First-principles data

With DFT (r2SCAN), we obtain for Zr4C2BiAs (space group P-6m2, No. 187) a states at the Fermi level per eV per atom of its element (Zr 4d) of 0.63, a states at the Fermi level per eV per atom of its element (C 2p) of 0.10, a states at the Fermi level per eV per atom of its element (Bi 6s) of 0.049, a states at the Fermi level per eV per atom of its element (Bi 6p) of 0.59, a states at the Fermi level per eV per atom of its element (As 4s) of 0.009 and a states at the Fermi level per eV per atom of its element (As 4p) of 0.31. With DFT (r2SCAN), we obtain for HfCo5Al4 (space group P4/mmm, No. 123) a states at the Fermi level per eV per atom of its element (Hf 5d) of 0.48, a states at the Fermi level per eV per atom of its element (Co 3d) of 0.29 and a states at the Fermi level per eV per atom of its element (Al 3p) of 0.096. With DFT (r2SCAN), we obtain for I-type YbIr2Si2 a states at the Fermi level per eV per atom of its element (Yb 5d) of 0.30, a states at the Fermi level per eV per atom of its element (Yb 4f) of 1.87, a states at the Fermi level per eV per atom of its element (Ir 5d) of 0.21 and a states at the Fermi level per eV per atom of its element (Si 3p) of 0.13. Calculations on Pt5InSi (space group P4/mmm) with DFT (r2SCAN) yield a states at the Fermi level per eV per atom of its element (Pt 5d) of 0.43, a states at the Fermi level per eV per atom of its element (In 5s) of 0.13, a states at the Fermi level per eV per atom of its element (In 5p) of 0.12 and a states at the Fermi level per eV per atom of its element (Si 3p) of 0.23. With DFT (r2SCAN), we obtain for Ba2Zn5Si (space group Cmcm, No. 63) a states at the Fermi level per eV per atom of its element (Ba 5d) of 0.89, a states at the Fermi level per eV per atom of its element (Zn 3d) of 0.006 and a states at the Fermi level per eV per atom of its element (Si 3p) of 0.43. With DFT (r2SCAN), we obtain for PdCu2Zn5 (space group I4/mmm, No. 139) a states at the Fermi level per eV per atom of its element (Pd 4d) of 0.18, a states at the Fermi level per eV per atom of its element (Cu 3d) of 0.069 and a states at the Fermi level per eV per atom of its element (Zn 3d) of 0.006. With DFT (r2SCAN), we obtain for MgVPd14 (space group P4/mmm, No. 123) a states at the Fermi level per eV per atom of its element (V 3d) of 2.00 and a states at the Fermi level per eV per atom of its element (Pd 4d) of 1.00. With DFT (r2SCAN), we obtain for SrSc2In3 (space group P4/mmm, No. 123) a states at the Fermi level per eV per atom of its element (Sr 4d) of 0.46, a states at the Fermi level per eV per atom of its element (Sc 3d) of 1.14, a states at the Fermi level per eV per atom of its element (In 5s) of 0.057 and a states at the Fermi level per eV per atom of its element (In 5p) of 0.26. With DFT (r2SCAN), we obtain for Ni12InSb3 (space group P4/mmm, No. 123) a states at the Fermi level per eV per atom of its element (Ni 3d) of 0.56, a states at the Fermi level per eV per atom of its element (In 5s) of 0.011, a states at the Fermi level per eV per atom of its element (In 5p) of 0.12, a states at the Fermi level per eV per atom of its element (Sb 5s) of 0.012 and a states at the Fermi level per eV per atom of its element (Sb 5p) of 0.38. With DFT (r2SCAN), we obtain for Y3MgCo2 (space group P4/mmm, No. 123) a states at the Fermi level per eV per atom of its element (Y 4d) of 0.45 and a states at the Fermi level per eV per atom of its element (Co 3d) of 0.18. With DFT (r2SCAN), we obtain for Pd6Zn3In (space group P21/m) a states at the Fermi level per eV per atom of its element (Pd 4d) of 0.20, a states at the Fermi level per eV per atom of its element (Zn 3d) of 0.008, a states at the Fermi level per eV per atom of its element (In 5s) of 0.080 and a states at the Fermi level per eV per atom of its element (In 5p) of 0.40. Calculations on Sr2CaN (space group Immm, No. 71) with r²SCAN+rVV10 yield a states at the Fermi level per eV per atom of its element (Sr 4d) of 0.55, a states at the Fermi level per eV per atom of its element (Ca 3d) of 0.34 and a states at the Fermi level per eV per atom of its element (N 2p) of 0.12. With DFT (r2SCAN), we obtain for Ta3CAs (space group Cmcm, No. 63) a states at the Fermi level per eV per atom of its element (Ta 5d) of 0.53, a states at the Fermi level per eV per atom of its element (C 2p) of 0.086, a states at the Fermi level per eV per atom of its element (As 4s) of 0.022 and a states at the Fermi level per eV per atom of its element (As 4p) of 0.11. Calculations on FePd9Bi2 (space group P4/mmm, No. 123) with DFT (r2SCAN) yield a states at the Fermi level per eV per atom of its element (Fe 3d) of 1.38, a states at the Fermi level per eV per atom of its element (Pd 4d) of 0.28, a states at the Fermi level per eV per atom of its element (Bi 6s) of 0.035 and a states at the Fermi level per eV per atom of its element (Bi 6p) of 0.49. Calculations on LaMgAgGe2 (space group I-4m2) with DFT (r2SCAN) yield a states at the Fermi level per eV per atom of its element (La 5d) of 1.19, a states at the Fermi level per eV per atom of its element (La 4f) of 0.17, a states at the Fermi level per eV per atom of its element (Ag 4d) of 0.11, a states at the Fermi level per eV per atom of its element (Ge 4s) of 0.11 and a states at the Fermi level per eV per atom of its element (Ge 4p) of 0.39. With DFT (r2SCAN), we obtain for Ba2Au3Ge (space group Pmm2, No. 25) a states at the Fermi level per eV per atom of its element (Ba 5d) of 0.42, a states at the Fermi level per eV per atom of its element (Au 5d) of 0.073, a states at the Fermi level per eV per atom of its element (Ge 4s) of 0.046 and a states at the Fermi level per eV per atom of its element (Ge 4p) of 1.07. Calculations on MgPd6Ag5 (space group Cmmm, No. 65) with DFT (r2SCAN) yield a states at the Fermi level per eV per atom of its element (Pd 4d) of 0.40 and a states at the Fermi level per eV per atom of its element (Ag 4d) of 0.066. Calculations on VNi3Rh (space group Cm, No. 8) with DFT (r2SCAN) yield a states at the Fermi level per eV per atom of its element (V 3d) of 1.18, a states at the Fermi level per eV per atom of its element (Ni 3d) of 1.03 and a states at the Fermi level per eV per atom of its element (Rh 4d) of 0.78. Calculations on Ruddlesden–Popper Sr4Ru3O10 (space group Cmce, No. 64) with DFT (r2SCAN) yield a states at the Fermi level per eV per atom of its element (Sr 4d) of 0.019, a states at the Fermi level per eV per atom of its element (Ru 4d) of 0.60 and a states at the Fermi level per eV per atom of its element (O 2p) of 0.079. Calculations on Y3Al3Sn2 (space group Cmcm, No. 63) with DFT (r2SCAN) yield a states at the Fermi level per eV per atom of its element (Y 4d) of 0.76, a states at the Fermi level per eV per atom of its element (Al 3p) of 0.27, a states at the Fermi level per eV per atom of its element (Sn 5s) of 0.032 and a states at the Fermi level per eV per atom of its element (Sn 5p) of 0.21. Calculations on TaFe (space group R-3m) with DFT (r2SCAN) yield a states at the Fermi level per eV per atom of its element (Ta 5d) of 0.77 and a states at the Fermi level per eV per atom of its element (Fe 3d) of 0.60. Calculations on Nb14SnSb (space group Cmmm) with DFT (r2SCAN) yield a states at the Fermi level per eV per atom of its element (Nb 4d) of 0.82, a states at the Fermi level per eV per atom of its element (Sn 5s) of 0.037, a states at the Fermi level per eV per atom of its element (Sn 5p) of 0.24, a states at the Fermi level per eV per atom of its element (Sb 5s) of 0.034 and a states at the Fermi level per eV per atom of its element (Sb 5p) of 0.19. With r²SCAN+rVV10, we obtain for BaLaRh (space group R-3m) a states at the Fermi level per eV per atom of its element (Ba 5d) of 0.44, a states at the Fermi level per eV per atom of its element (La 5d) of 0.57, a states at the Fermi level per eV per atom of its element (La 4f) of 0.044 and a states at the Fermi level per eV per atom of its element (Rh 4d) of 0.084. Calculations on Y2RhZn (space group P2_1/m, No. 11) with DFT (r2SCAN) yield a states at the Fermi level per eV per atom of its element (Y 4d) of 0.91, a states at the Fermi level per eV per atom of its element (Rh 4d) of 0.25 and a states at the Fermi level per eV per atom of its element (Zn 3d) of 0.009.